1. vapor-phase elimination of atomic Cl from NF2Cl to give NF2: PBE0-D3(BJ)//ωB97X-D3(BJ) (remark: not checked against measurements) bond dissociation energy at 0 K 1.41 eV
2. HF2⁻-induced Si–N bond scission at the Si(OH)2-NH unit of the silicon nitride model ring Si(OH)2NH(SiH2NH)3 in water, with 3 extra explicit water molecules and 1 M etchant, via an associative route other than the lowest route identified: ωB97M-V/C-PCM//B3LYP-D4 (remark: this method missed its lab check; ωB97M-V's Si-N barriers are far below those from measured etch rates) Gibbs free energy barrier at 25 °C (largest rise from the reactants or any preceding minimum) 68.0 kJ/mol